Calculated properties

| Formula | Symmetry | Case | Functional | Remark | Result |
|---|---|---|---|---|---|
| gaseous InMe2(AsH3) | - | name: (arsine)dimethylindium | binary-encounter-Bethe (BEB) theory on G0W0 levels//ωB97X-D3(BJ) | not checked against measurements | total ionization cross section at an incident electron energy of 8 eV 0.438 Å²; total ionization cross section at an incident electron energy of 10 eV 1.11 Å²; total ionization cross section at an incident electron energy of 12 eV 2.12 Å²; total ionization cross section at an incident electron energy of 15 eV 4.28 Å²; total ionization cross section at an incident electron energy of 20 eV 8.28 Å²; total ionization cross section at an incident electron energy of 30 eV 13.5 Å² |
| gallium dangling bond back-bonded to three nitrogen atoms near the interface of SiO2 on polar Al0.25Ga0.75N faces | - | 0.6 Å into the Al0.25Ga0.75N from interface 1, the metal face, (0001), of Al0.25Ga0.75N against SiO2, total charge 0, reaction: among the atoms of Ga-H + H2O, a step that breaks Ga-H, Ga-O and O-H and forms Al-O, Ga-O and H-H | r²SCAN+rVV10 | one path at one site in one model; a more direct path may be much lower; may include a change elsewhere in the stack; not checked against measurements | forward reaction barrier 1.17 eV; reverse barrier 0.24 eV |
| regular Si-N bond near the nitrided SiO2/4H-SiC interface on the polar faces | - | 0.3 Å into the amorphous SiO2 from interface 1, the Si face, (0001), of 4H-SiC against nitrided SiO2, total charge 0, reaction: among the atoms of Si-N + HCl, a step that breaks Si-C and Cl-H and forms Si-Cl, Si-C and N-H | HISS | one path at one site in one model; the reactants have a lower arrangement; not checked against measurements | reaction energy -1.46 eV |
| cubic Y2O3 | Ia-3 | Al on Y's site next to N on O's site, charge 0, spin 1/2, on the Y site with 6 O at a mean 2.28 Å, about C1 symmetry, nucleus: Y with 5 O at 2.17 to 2.36 Å and 1 N at 2.56 Å, 2.56 Å from the atom with the most spin | r²SCAN on HSE06 geometries | the isotropic part lacks core polarization | ⁸⁹Y Fermi contact coupling a_iso -11.7 MHz; ⁸⁹Y uniaxial hyperfine constant (A∥ − a_iso)/2 -4.01 MHz |
| gaseous SbMe2(OSiMe3) | - | name: dimethyl(trimethylsiloxo)antimony | ωB97M-V without VV10//ωB97X-D3(BJ) | - | electric dipole moment 1.14 D |
| rutile SnO2 | #136 | substitutional manganese impurity at the tin site (Mn(Sn)), defect conc. 1E20/cm³, zero charge, 3 unpaired e⁻, directional avg. | HSE06 (partly with r²SCAN force constants) + T-matrix and Boltzmann transport | the same calculation in r2SCAN missed its lab check; leaves out scattering by the defect's spin or reorientation | phonon thermal conductivity at 300 K with the defect's mass mismatch but unchanged force constants 43.3 W/(m K); lattice thermal conductivity κ_L at 300 K including only the force-constant perturbation of the defect 43.8 W/(m K) |
| O3 adsorbed on bare InAs(110) | - | coverage 0.64 per nm², intact | ωB97M-V//r²SCAN+rVV10 | the same calculation in r2SCAN+rVV10 missed its lab check; at best metastable, as a reacted form is lower in r2SCAN+rVV10; a bond of the surface opens | ΔE_ads (negative means binding) -2.50 eV |
| polar orthorhombic ZrO2 (space group 29) with cation-site Ba at 6.25% and compensating O vacancies on 3.12% of the O sublattice | - | (001) epitaxial film, +2% biaxial strain, alloy modeled by one Zr30Ba2O62 SQS | r²SCAN+rVV10 | not checked against measurements | theoretical VBM–CBM gap (counting any defect levels) 4.05 eV |
| reaction RuCp2* → Ru(cyclo[CCHCHCHCH])(Cp)* + H* on Ru(0001) precovered with 7.5 CO per nm² | - | supercell area of 1.59 nm² | harmonic transition-state theory on r²SCAN+rVV10//rev-vdW-DF2 | the same calculation in rev-vdW-DF2 missed its lab check on clean surfaces' barriers; any barrier to entering the layer is left out; may be too fast, as any rise to the separated fragments isn't counted | log10 of the unblocked reaction probability per gas-surface encounter at 300 °C (no blocking by the layer) 0.0 |
| amorphous In-Ga-Zn oxide (In:Ga:Zn = 10:1:1) | - | H atom (of a hydroxyl; nearest O at 0.975 and 2.35 Å; its O has In at 2.30 Å (which has 6 O), In at 2.31 Å (6 O)) at interstitial H (charge -1; as a hydroxyl; nearest metals In at 2.7 Å, In at 2.8 Å, Zn at 2.9 Å, In at 3.2 Å and In at 3.3 Å) | r²SCAN | such values missed their lab check, which had only other elements; a learned potential made the glass; it may ionize in a larger cell; metals trap two of the electrons, and in HSE06 such forms are almost never as stable as charge +1 | ²H quadrupole coupling C_Q (eQV_zz/h) 0.280 MHz; electric field gradient asymmetry parameter 0.06 |
| wurtzite-phase ZnS | - | stress-free, uniform polarization reversal through the layered hexagonal structure | r²SCAN | not checked against measurements | barrier height for polarization switching 348.9 meV per formula unit |
| aqueous cleavage of the B-O bond of B(OH)F-OSi(OH)3 (a cluster model of borosilicate glass) by F⁻ with NH4⁺ | - | microsolvated by 3 additional H2O, c(preassociated etchant) = 1 mol/L, associative path | PBE0-D3(BJ)/SMD//B3LYP-D4 | this method missed its lab check | Gibbs free energy of association of the separated reactants into the reactant complex at 25 °C 4.6 kJ mol⁻¹; Gibbs free energy at 25 °C of adduct intermediate Int1 referenced to the infinitely separated reactants -29.2 kJ mol⁻¹; G_rel of intermediate 2 (adduct, 25 °C, reference: reactants at infinite separation) 26.2 kJ mol⁻¹; Gibbs energy ΔG of the post-reactive complex relative to the reactants at infinite separation (25 °C) -22.1 kJ mol⁻¹ |
| Hf substituted at the W position in non-crystalline W4N | - | sample mean, one value per site | PBEsol on r²SCAN geometries | not checked against measurements; a learned potential made the glass | E_f of the substitutional defect relative to bulk Hf and bulk W -0.33 eV |
| perovskite BaZrO3 with 1 Zr replaced by Zn and 2 Ba by La in a supercell of 8 formula units | - | minimum-energy configuration among those sampled, fully optimized, P1 symmetry, a ≤ b ≤ c in pseudocubic notation | PBEsol on r²SCAN+rVV10 geometries | not checked against measurements | average BEC of O along a -2.83 e; mean O BEC along b -2.87 e; site-averaged BEC of O along c -2.86 e |
| short-circuited Zr(0001)/Hf0.5Zr0.5O2(001)/Zr(0001) capacitor with a polar Pca2_1 film | - | 8 cation planes thick, ordered alloy, hcp Zr strained to fit the film, abrupt single-domain model, polarization counted from cubic fluorite, polarized from bottom to top, with one O moved from the film's outermost layer into the electrode at the top interface, one per 79 Å², neutral cell | PBEsol with a finer k-mesh on r²SCAN+rVV10 geometries | the same calculation in r2SCAN+rVV10 missed its lab check; the electrode is strained by up to 6.6%; an electrode reconstructed | energy change on moving that oxygen atom into the electrode -0.45 eV |
| polar Pca2₁ HfO2 with cation-site fractions of 6.25% Y and 6.25% Nb | - | (001) film, ε_xx = ε_yy = -2%, single SQS cell (Hf28Y2Nb2O64), lowest unconstrained switching pathway found, 32 f.u. switched | HSE06 on r²SCAN+rVV10 geometries | not checked against measurements; the path passes a structure below both polar states | barrier height for polarization switching 33.6 meV per formula unit |
| normal spinel MgAl2O4 | - | substitutional potassium impurity at the magnesium site (K(Mg)), μ_i = μ_i(pure element) for every species | rev-vdW-DF2 with HSE06 band edges | not converged with the cell's size; not checked against measurements | E_form (E_F at midgap) 5.80 eV; lowest-formation-energy charge state at midgap -1 e |
| hexagonal TaN | #187 | self-supporting film (orientation (0001), thickness 1.3 nm), 9 atomic layers thick, Ta-terminated top and bottom, top side covered with 6.7 ordered O adatoms per nm², current in the [11-20] direction at 300 K, site-projected within atomic spheres | r²SCAN | a slightly lower magnetic state may exist | ballistic conductance fraction on the O adatoms 2.7 %; layer-resolved ballistic conductance fraction (layer 1 from the top, Ta plane) 33.2 %; layer-resolved ballistic conductance fraction (layer 2 from the top, N plane) 1.1 %; layer-resolved ballistic conductance fraction (layer 3 from the top, Ta plane) 3.5 %; layer-resolved ballistic conductance fraction (layer 4 from the top, N plane) 0.5 %; layer-resolved ballistic conductance fraction (layer 5 from the top, Ta plane) 2.8 % |
| amorphous Ga-Zn oxide (Ga:Zn = 1:1) | - | O atom (bonded to 2 Ga and 1 Zn; 3.10 Å from the defect) at interstitial H (charge +1; as a hydroxyl; nearest metals Zn at 2.5 Å, Ga at 2.5 Å, Zn at 2.5 Å, Zn at 2.6 Å and Ga at 2.8 Å) | r²SCAN | not checked against measurements; a learned potential made the glass; includes a lasting rearrangement of the glass; without the cell's charged background, about 0.2 eV higher per unit of positive charge; with the core hole its sign may differ | O 1s XPS binding energy shift (initial-state approximation) referenced to the mean of all O sites in the defect-free film 0.01 eV; O 1s BE shift (initial state only, same atom, defective minus pristine) 0.11 eV |
| non-crystalline In-Ga oxide of metal composition In:Ga = 1:1 | - | In atom (neighbours O at 2.08, 2.16, 2.17, 2.17, 2.32 and 2.32 Å; nearest metal Ga at 3.02 Å; 3.78 Å from the defect) at interstitial H (charge +1; as a hydroxyl; nearest metals In at 2.4 Å, Ga at 2.4 Å, Ga at 2.5 Å, In at 2.6 Å and In at 3.8 Å) | HSE06 ΔSCF on r²SCAN geometries | not checked against measurements; a learned potential made the glass; without the cell's charged background, about 0.2 eV higher per unit of positive charge | ΔBE(In 3d) relative to the In mean in the defect-free film 0.16 eV |
| gas-phase reaction Co(acac)2 + SiCl4 → Co(acac)Cl + SiCl3OC(CH3)(CHC(CH3)(O)) | - | acac: acetylacetonate | PW6B95-D3(BJ)//ωB97X-D3(BJ) | not checked against measurements | H(TS) − H(separated reactants) at 298 K, quartet path, step 2 of 2 -1.5 kJ mol⁻¹ |
| O interstitial near the amorphous ZrO2/amorphous Al2O3 interface | - | 4.4 Å from interface 2 on the a-ZrO2 side, q = +2: 2 O + 1 Zr neighbours, q = -2: 3 Zr neighbours | HSE | one site in one model; a metastable level; this method missed its lab check; includes rebonding | mass-weighted structural difference between the equilibrium geometries in charge states 0 and -1 5.0 amu^½ Å |
| Si–C bond cleavage in the SiC or SiCO cluster model SiF3-C(SiH3)3 by F⁻ in aqueous solution | - | 3 additional explicit water molecules, 1 M etchant, associative mechanism | r²SCAN-D4/SMD//B3LYP-D4 | this method missed its lab check; the change with temperature is unreliable; rough, as its top isn't a saddle | lg(k/s⁻¹) per bond from Eyring theory at 80 °C and c(etchant) = 1 mol/L 0.6 |
| a free-standing (001) film of 6 cation layers cut from polar orthorhombic (Pca21) HfO2 | - | polar axis c, 1×2 cell, with 2 × (OH⁻ added on the positive face and H⁺ added on the negative face), doped with 2 La for Hf and 1 O vacancy per 52 Å² cell, dopants in the outermost cation layer at the polarization's negative face | r²SCAN+rVV10 | not checked against measurements; includes a lasting rearrangement of the host | layer-resolved mean bond-vector change on doping, cation layer 1 from the positive polar surface 0.01 Å; layer-resolved mean bond-vector change on doping, cation layer 2 from the positive polar surface 0.02 Å; layer-resolved mean bond-vector change on doping, cation layer 3 from the positive polar surface 0.04 Å; layer-resolved mean bond-vector change on doping, cation layer 4 from the positive polar surface 0.17 Å; layer-resolved mean bond-vector change on doping, cation layer 5 from the positive polar surface 0.45 Å; layer-resolved mean bond-vector change on doping, cation layer 6 from the positive polar surface 0.96 Å |
| near-interface N dangling bond with two Si back bonds for Si3N4 on polar-oriented Al0.25Ga0.75N | - | 2.4 Å into the amorphous Si3N4 from interface 2, the N face, (000-1), of Al0.25Ga0.75N against Si3N4, total charge 0, reaction: N-H + H′2 → N-H′ + HH′ | r²SCAN+rVV10 | one path at one site in one model; an end point may not be fully relaxed; more than one step, with one saddle converged; not checked against measurements | forward reaction barrier 1.18 eV |
| cubic BN | #216 | magnesium at an interstitial site (Mg(i)), charge-neutral | HSE | from a small supercell, whose images affect the defect strongly | d(Mg–B) for the 2nd closest B atom 1.88 Å; k_stretch(Mg–B) for the 2nd closest B atom to Mg 18.1 eV/Å²; 3rd to 4th shortest Mg–B interatomic distance 1.93 Å; Mg–B stretching force constant for the 3rd to 4th nearest B atoms 15.7 eV/Å²; Mg–N distance (4th to 5th nearest N atoms) 1.97 Å; bond-stretching force constant k between Mg and its 4th through 5th closest N atoms 7.4 eV/Å² |
| zircon-type HfSiO4 | - | silicon–hydrogen defect pair (Si(Hf)–H(i)), charge +2, spin 1/2, about C1 symmetry, nucleus: O with 1 Si at 1.58 Å, 1 H at 1.81 Å and 1 Hf at 2.10 Å, 2.55 Å from the atom with the most spin | HSE | - | ¹⁷O hyperfine coupling (A_xx + A_yy + A_zz)/3 -9.84 MHz; A_dip(¹⁷O) (A∥ = A_iso + 2A_dip) -11.7 MHz; ¹⁷O quadrupolar coupling constant C_Q -3.05 MHz; asymmetry parameter η 0.61; spin density integrated over the atom's Voronoi cell 0.067 electrons; s-projected spin magnetization within the atom's PAW sphere 0.002 electrons |
| the gas-phase abstraction Rh(MeCp)(chd) + CH3 → Rh(cyclo[C(CH2)CHCHCHCH])(chd) + CH4 | - | chd: 1,3-cyclohexadiene | ωB97M-V//ωB97X-D3(BJ) | this method missed its lab check on transition metals' reaction enthalpies | 298 K reaction enthalpy -54.7 kJ mol⁻¹; Gibbs free energy of the products relative to the reactants at 100 °C and 1 bar -52.1 kJ mol⁻¹; Gibbs free energy of the products relative to the reactants at 200 °C and 1 bar -51.2 kJ mol⁻¹; Gibbs free energy of the products relative to the reactants at 300 °C and 1 bar -50.3 kJ mol⁻¹; Gibbs free energy of the products relative to the reactants at 400 °C and 1 bar -49.3 kJ mol⁻¹ |
| zinc blende ZnO with Ca on 41.7% of the cation sites | - | stress-free, one quasi-random Zn28Ca20O48 cell | r²SCAN+rVV10 | - | ECN of Zn 4.0; mean bond distance of Zn to its bonded neighbours 1.985 Å; ECN of Ca 4.0; mean bond distance of Ca to its bonded neighbours 2.218 Å; ECN of O 3.7; mean bond distance of O to its bonded neighbours 2.049 Å |
| (3OH + H2O)/AlN(0001) with one adsorbate on each top-layer Al | - | surface O atom (bonded to 2 H; accepting an H bond from O, donating 2 H bonds to O; 1.5 Å above the adsorbate-free surface's top heavy atom) beside reacted acetic acid (split into C2H3O2 (on Al) and H (on O)), at a coverage of 1.00/nm² | HSE06 ΔSCF on r²SCAN+rVV10 geometries | its lab check passed, but had no case like this; the slab has an unscreened polarization field; the surface is metastable, as it has a lower form; the slab's own field lowers the top's lines by roughly 0.55 eV against the substrate's; other products may be lower | binding energy E_b of the oxygen 1s level with respect to the vacuum level of the surface without adsorbates (calibrated to one measured line) 537.53 eV |
| the gas-phase dissociative electron attachment e⁻ + TeMe(NiPr2) → TeMe + NiPr2⁻ | - | - | ωB97M-V//ωB97X-D3(BJ) | not checked against measurements | thermodynamic threshold energy at 0 K 0.92 eV |
| interstitial C near the interface of Al2O3 on 4H-SiC(0001) | - | 0.5 Å into the amorphous Al2O3 from interface 2, the C face, (000-1), of 4H-SiC against Al2O3, bonded to 1 C + 3 Si at charge +2, bonded to 2 Al + 1 C + 1 Si at charge -4 | HSE | one site in one model | integrated spin density in charge state 0 0.00 Bohr magnetons; nearest-neighbour distance of the C atom (C–O), q = 0 1.268 Å; q_IAO(C), charge state 0 0.10 e |